{"formula": "CuAl4", "sg": "Ccce, No. 68", "xc": "PBEsol", "remark": "doubtful: the k-mesh, or the interpolation on it, may be too coarse", "lattice constant a [Å]": 5.522, "lattice constant c [Å]": 5.516}
{"formula": "SiGe", "sg": "Cc, No. 9", "xc": "optB88-vdW", "computed band gap [eV]": 0.6, "expt.": "Si0.5Ge0.5 (alloy, amorphous): optical gap 1.43 eV (film, hydrogenated a-Si,Ge:H, about 50 at.% Ge, magnetron sputtered, Tauc plot)"}
{"formula": "BaSrTi2O6", "sg": "Cm", "case": "+3% shear strain between [100] and [010]", "xc": "r2SCAN", "computed band gap [eV]": 2.4, "expt.": "Ba0.5Sr0.5TiO3 (alloy, Pm-3m): optical gap 3.96 eV (film)"}
{"formula": "NbTiSi4", "sg": "F222, No. 22", "case": "lattice parameters set to HfTiSi4 values", "xc": "PBEsol", "density of states within about 0.2 eV of the Fermi level [states/eV per atom]": 0.269}
{"formula": "Co3PtSi4", "sg": "R3, No. 146", "xc": "GFN1-xTB (tight binding)", "volume [Å³ per atom]": 13}
{"formula": "MgZn2O3", "sg": "P3m1, No. 156", "xc": "rigid-ion Morse (force field)", "volume [Å³ per atom]": 12}
{"formula": "AgLuS2", "sg": "R-3m, No. 166", "xc": "PBEsol", "bulk modulus [GPa]": 80}
{"formula": "Ca7MnRh2O12", "sg": "R32, No. 155", "xc": "PBE+U", "lattice constant a [Å]": 9.314, "lattice constant c [Å]": 11.10}
{"formula": "CuZn3Sn2", "sg": "Pmm2, No. 25", "xc": "SevenNet-0 (machine-learned potential)", "remark": "doubtful: it relaxed to a cell whose proportions differ from the given one's by over 8%", "volume [Å³ per atom]": 19}
{"formula": "NbMo2S3Se3", "sg": "P3m1, No. 156", "case": "under biaxial strain of +2.25% in the (0001) plane, other dimensions fixed", "xc": "PBE+D3(BJ)", "density of states within about 0.2 eV of the Fermi level [states/eV per atom]": 0.299}
{"formula": "rutile-type VF2", "case": "(001)-plane biaxial strain: +1%", "xc": "PW91", "magnetic moment [μB per atom]": 1.0}
{"formula": "Ti2N2O", "sg": "Cc, No. 9", "case": "(001)-plane biaxial strain: -2.4%", "xc": "PBE", "volume [Å³ per atom]": 10}
{"formula": "NaSn2As2", "sg": "R-3m", "xc": "r2SCAN+rVV10", "formation energy [eV per atom]": -0.3}
{"formula": "SnSiSe4", "sg": "C2, No. 5", "case": "(010)-plane biaxial strain: -4.5%", "xc": "PBE", "electron effective mass [electron masses]": 0.42}
{"formula": "GaAl2B3N6", "sg": "Cm, No. 8", "case": "+1.5% strain applied along the [100] axis", "xc": "PBEsol", "hole mass (harmonic mean over directions) [m_e]": 0.796, "energy relative to the unstrained cell [meV/atom]": 2.234, "uniaxial stress, positive in tension [GPa]": 5.797}
{"formula": "TaW", "sg": "Amm2", "xc": "MACE-MPA-0 (machine-learned potential)", "volume [Å³ per atom]": 17}